compound; symmetry; system; theory; computed bandgap [eV]
As1 Ga6 P4 Sb1; P3m1, no. 156; -; HSE06; 0.3
TiRuAl2; F-43m; -; QSGW; 0.8
Al1 Cd1 O4 Sc1; R3m, no. 160; lattice parameters set to ScZnAlO₄ values; r²SCAN+rVV10; 3.0
Au1 Pd2 V1; P4/mmm, no. 123; -; HSE06; 0.0
Al1 Sc4 Zr1; P4/mmm, no. 123; -; HSE12s; 0.0
Ti3Zn; P63/mmc; -; HSE06; 0.0
ZrNbAl6; Cmmm; -; HSE06; 0.0
C1 In1 Sc1; R3̄m, no. 166; lattice parameters set to ScInO values; PBEsol; 0.0
ordered Ga₀.₅Al₀.₅As₀.₂₅Sb₀.₇₅; R3m, no. 160; lattice parameters set to Ga₂Al₂PSb₃ values; r2SCAN; 0.0
Al1 Ga5 N6; P3m1, no. 156; -; DD-RSH-CAM; 3.9
ordered BeSe₀.₅S₀.₅; Imma, no. 74; -; HSE06+D3; 4.0
ordered Sc₀.₅Al₀.₅N; P3m1, no. 156; -1.5% uniaxial deformation along [112̄0]; evGW@r²SCAN; 4.8